{"formula": "C2H3K2O5P", "sg": "P21/c", "case": "at 300 K", "xc": "r2SCAN+rVV10", "frequency below which heat is carried in 100 nm grains (50%) [cm-1]": 40, "frequency below which heat is carried in 100 nm grains (90%) [cm-1]": 144}
{"formula": "FeGaRhTi", "sg": "F-43m", "case": "at 600 K", "xc": "DFT (r2SCAN)", "frequency below which heat is carried in 100 nm grains (50%) [cm-1]": 125, "frequency below which heat is carried in 100 nm grains (90%) [cm-1]": 227}
{"formula": "FeO6Pt2", "sg": "P-31m", "case": "at 300 K", "xc": "DFT (r2SCAN)", "frequency below which heat is carried in 100 nm grains (50%) [cm-1]": 104, "frequency below which heat is carried in 100 nm grains (90%) [cm-1]": 317}
{"formula": "AgTiTeO6", "sg": "C2/c", "case": "at 600 K", "xc": "DFT (r2SCAN)", "frequency below which heat is carried in 100 nm grains (50%) [cm-1]": 70, "frequency below which heat is carried in 100 nm grains (90%) [cm-1]": 209}
{"formula": "CdSeO4", "sg": "Pmn21", "case": "at 300 K", "xc": "DFT (r2SCAN)", "frequency below which heat is carried in 100 nm grains (50%) [cm-1]": 55, "frequency below which heat is carried in 100 nm grains (90%) [cm-1]": 131}
{"formula": "GeSiTe3", "sg": "P-31m", "case": "at 300 K", "xc": "r2SCAN+rVV10", "frequency below which heat is carried in 100 nm grains (50%) [cm-1]": 39, "frequency below which heat is carried in 100 nm grains (90%) [cm-1]": 79}
{"formula": "O4PdY2", "sg": "Pbca", "case": "at 600 K", "xc": "DFT (r2SCAN)", "frequency below which heat is carried in 100 nm grains (50%) [cm-1]": 95, "frequency below which heat is carried in 100 nm grains (90%) [cm-1]": 388}
{"formula": "AgGa4InTe8", "sg": "C2", "case": "at 300 K", "xc": "r2SCAN+rVV10", "frequency below which heat is carried in 100 nm grains (50%) [cm-1]": 30, "frequency below which heat is carried in 100 nm grains (90%) [cm-1]": 65}
{"formula": "In2P2Sr", "sg": "P63/mmc", "case": "at 300 K", "xc": "r2SCAN+rVV10", "frequency below which heat is carried in 100 nm grains (50%) [cm-1]": 70, "frequency below which heat is carried in 100 nm grains (90%) [cm-1]": 130}
{"formula": "Ca5Cr3O12Cl", "sg": "P63", "case": "at 300 K", "xc": "r2SCAN+U", "frequency below which heat is carried in 100 nm grains (50%) [cm-1]": 50, "frequency below which heat is carried in 100 nm grains (90%) [cm-1]": 198}
{"formula": "Ba2InS5Sc", "sg": "Cmc21", "case": "at 300 K", "xc": "r2SCAN+rVV10", "frequency below which heat is carried in 100 nm grains (50%) [cm-1]": 51, "frequency below which heat is carried in 100 nm grains (90%) [cm-1]": 148}
{"formula": "double perovskite Ba2O6RuTm", "case": "at 600 K", "xc": "DFT (r2SCAN)", "frequency below which heat is carried in 100 nm grains (50%) [cm-1]": 107, "frequency below which heat is carried in 100 nm grains (90%) [cm-1]": 226}
{"formula": "M'-O4TaYb", "case": "at 300 K", "xc": "DFT (r2SCAN)", "frequency below which heat is carried in 100 nm grains (50%) [cm-1]": 84, "frequency below which heat is carried in 100 nm grains (90%) [cm-1]": 377}
{"formula": "MnO6Si2Sr", "sg": "C2/c", "case": "at 300 K", "xc": "r2SCAN+U", "frequency below which heat is carried in 100 nm grains (50%) [cm-1]": 100, "frequency below which heat is carried in 100 nm grains (90%) [cm-1]": 454}
{"formula": "ZnTiTeO6", "sg": "P-31c", "case": "at 300 K", "xc": "DFT (r2SCAN)", "frequency below which heat is carried in 100 nm grains (50%) [cm-1]": 86, "frequency below which heat is carried in 100 nm grains (90%) [cm-1]": 337}
{"formula": "Nb2O3", "sg": "R-3", "case": "at 300 K", "xc": "DFT (r2SCAN)", "frequency below which heat is carried in 100 nm grains (50%) [cm-1]": 81, "frequency below which heat is carried in 100 nm grains (90%) [cm-1]": 203}
{"formula": "La2O6TiV", "sg": "P21/c", "case": "at 600 K", "xc": "r2SCAN+U", "frequency below which heat is carried in 100 nm grains (50%) [cm-1]": 59, "frequency below which heat is carried in 100 nm grains (90%) [cm-1]": 245}
{"formula": "Br2Cd", "sg": "R-3m", "case": "at 300 K", "xc": "r2SCAN+rVV10", "frequency below which heat is carried in 100 nm grains (50%) [cm-1]": 41, "frequency below which heat is carried in 100 nm grains (90%) [cm-1]": 91}
{"formula": "GeSr2", "sg": "Fm-3m", "case": "at 600 K", "xc": "DFT (r2SCAN)", "frequency below which heat is carried in 100 nm grains (50%) [cm-1]": 58, "frequency below which heat is carried in 100 nm grains (90%) [cm-1]": 103}
{"formula": "orthorhombic FeLuO3", "sg": "Pnma", "case": "at 600 K", "xc": "r2SCAN+U", "frequency below which heat is carried in 100 nm grains (50%) [cm-1]": 71, "frequency below which heat is carried in 100 nm grains (90%) [cm-1]": 353}
{"formula": "La3MoO6", "sg": "R-3", "case": "at 600 K", "xc": "r2SCAN+U", "frequency below which heat is carried in 100 nm grains (50%) [cm-1]": 53, "frequency below which heat is carried in 100 nm grains (90%) [cm-1]": 148}
{"formula": "IrO6PdSr2", "sg": "C2/m", "case": "at 600 K", "xc": "DFT (r2SCAN)", "frequency below which heat is carried in 100 nm grains (50%) [cm-1]": 63, "frequency below which heat is carried in 100 nm grains (90%) [cm-1]": 190}
{"formula": "Pd3Rb2S4", "sg": "Fmmm", "case": "at 600 K", "xc": "DFT (r2SCAN)", "frequency below which heat is carried in 100 nm grains (50%) [cm-1]": 92, "frequency below which heat is carried in 100 nm grains (90%) [cm-1]": 159}
{"formula": "spinel CdCr2O4", "sg": "Fd-3m", "case": "at 300 K", "xc": "r2SCAN+U", "frequency below which heat is carried in 100 nm grains (50%) [cm-1]": 178, "frequency below which heat is carried in 100 nm grains (90%) [cm-1]": 310}